DFT results

Compound & Symmetry & Case & Method & Remark & Result \\
\hline
NiSi & Pmmn & Cu substituting for Ni, 1 in 16 & DFT (r2SCAN) & - & electronic density of states near the Fermi level (within about 0.4 eV) 0.291 states/eV per atom \\
Ta$_2$Nb$_3$VN$_6$ & P3, trigonal & - & SCAN & - & electronic density of states near the Fermi level (within about 0.4 eV) 0.185 states/eV per atom; Ta$_5$VN$_6$–Nb$_5$VN$_6$ mixing energy (P$\bar{6}$ endmembers as reference) 2.685 meV per atom \\
Ti$_2$NbVO$_8$ & Immm, orthorhombic & - & DFT (PBE) & - & electronic density of states near the Fermi level (within about 0.4 eV) 0.349 states/eV per atom; spin polarisation in the vicinity of the Fermi level 79.46 %; highest spin magnetic moment among all atomic sites 1.553 Bohr magnetons; TiVO$_4$–TiNbO$_4$ mixing energy (Cmmm endmembers as reference) -38.79 meV per atom \\
ordered PtS$_{0.5}$SeTe$_{0.5}$ & Pm, monoclinic & - & PBE+D3(BJ) & - & electronic density of states near the Fermi level (within about 0.4 eV) 0.281 states/eV per atom; modulus of rigidity (Hill average) 40.83 GPa; Hill Young's modulus E$_H$ 101.7 GPa \\
Nb$_4$AlTe$_8$ & F$\bar{4}$3m, cubic & - & DFT (PBE) & doubtful & electronic density of states near the Fermi level (within about 0.4 eV) 0.570 states/eV per atom \\
InGaAsSb & P3m1 & under +0.5% of biaxial strain in the (0001) plane (on the ordered crystal's own axes) & DFT (PBEsol) & - & electronic density of states near the Fermi level (within about 0.4 eV) 0.141 states/eV per atom \\
Ta$_2$W$_2$Mo & R3m, rhombohedral & - & revPBE & - & electronic density of states near the Fermi level (within about 0.4 eV) 0.504 states/eV per atom \\
ZrPtSi$_2$ & Pmn2$_1$, orthorhombic & substitutional Cu on the Pt site (Cu$_{Pt}$), 1 in 8 & DFT (r2SCAN) & - & electronic density of states near the Fermi level (within about 0.4 eV) 0.311 states/eV per atom \\
ordered Sn$_{0.5}$Ge$_{0.5}$ & Imm2, orthorhombic & - & SCAN & doubtful & electronic density of states near the Fermi level (within about 0.4 eV) 0.120 states/eV per atom \\
Ge$_3$C & P6$_3$mc, hexagonal & - & AM05 & doubtful & electronic density of states near the Fermi level (within about 0.4 eV) 0.166 states/eV per atom \\
Nb2CP & P63/mmc & - & optB88-vdW & - & electronic density of states near the Fermi level (within about 0.4 eV) 0.347 states/eV per atom \\
Si$_4$Ge$_3$C & P$\bar{4}$3m, cubic & - & AM05 & - & electronic density of states near the Fermi level (within about 0.4 eV) 0.099 states/eV per atom \\
MgY$_2$NiCu & Cmmm, orthorhombic & - & DFT (PBEsol) & - & electronic density of states near the Fermi level (within about 0.4 eV) 0.778 states/eV per atom \\
ordered Ge$_{0.5}$SiSn$_{0.5}$C & P3m1, trigonal & substitutional In on the Si site (In$_{Si}$) (site 2 of 4), 1 in 12 & DFT (r2SCAN) & - & electronic density of states near the Fermi level (within about 0.4 eV) 0.113 states/eV per atom \\
CrMnSb2 & P-3m1 & V substituting for Cr, 25% V & DFT (PBE) & - & electronic density of states near the Fermi level (within about 0.4 eV) 0.668 states/eV per atom; spin polarisation in the vicinity of the Fermi level 16.40 %; total spin moment m$_s$ of the cell 22.65 Bohr magnetons; highest spin magnetic moment among all atomic sites 3.214 Bohr magnetons \\
Ta$_3$CrSe$_8$ & - & sheet & DFT (r2SCAN) & - & electronic density of states near the Fermi level (within about 0.4 eV) 0.293 states/eV per atom; spin polarisation in the vicinity of the Fermi level -23.55 %; highest spin magnetic moment among all atomic sites 2.261 Bohr magnetons \\
Ru2CoSn & Fm-3m & neutral Ru-on-Sn antisite, 32-atom cell & DFT (PBEsol) & - & electronic density of states near the Fermi level (within about 0.4 eV) 1.393 states/eV per atom; spin polarisation in the vicinity of the Fermi level -21.19 %; total spin moment m$_s$ of the cell 17.57 Bohr magnetons; highest spin magnetic moment among all atomic sites 1.613 Bohr magnetons \\
ordered Hf$_{0.5}$Zr$_{0.5}$H$_2$ & Imma, orthorhombic & substitutional Ti on the Zr site (Ti$_{Zr}$) (site 2 of 2), 1 in 4 & DFT (PBEsol) & - & electronic density of states near the Fermi level (within about 0.4 eV) 0.261 states/eV per atom \\
hcp aluminum & P6$_3$/mmc, hexagonal & neutral Al self-interstitial (Al$_{i}$), 72-atom cell & DFT (r2SCAN) & - & electronic density of states near the Fermi level (within about 0.4 eV) 0.441 states/eV per atom \\
Au$_2$PbP$_2$ & Cmcm, orthorhombic & neutral Au vacancy defect (Vac$_{Au}$) (2-fold site), 30-atom cell & DFT (LDA) & - & electronic density of states near the Fermi level (within about 0.4 eV) 0.316 states/eV per atom \\
BaSrRuO$_4$ & I4mm, tetragonal & - & DFT (r2SCAN) & - & electronic density of states near the Fermi level (within about 0.4 eV) 0.472 states/eV per atom \\
SrCd & Pm$\bar{3}$m, cubic & substitutional In on the Cd site (In$_{Cd}$), 25% In & DFT (PBEsol) & - & electronic density of states near the Fermi level (within about 0.4 eV) 0.652 states/eV per atom \\
CoCuAl$_2$ & P4/mmm, tetragonal & neutral Al-on-Cu antisite defect (Al$_{Cu}$), 32-atom cell & DFT (r2SCAN) & - & electronic density of states near the Fermi level (within about 0.4 eV) 0.245 states/eV per atom; spin polarisation in the vicinity of the Fermi level 1.67 %; total spin moment m$_s$ of the cell 4.963 Bohr magnetons; highest spin magnetic moment among all atomic sites 0.807 Bohr magnetons \\
Hf$_2$CN & P4/mmm, tetragonal & substitutional B on the C site (B$_{C}$), 12.5% B & DFT (PBEsol) & - & electronic density of states near the Fermi level (within about 0.4 eV) 0.206 states/eV per atom \\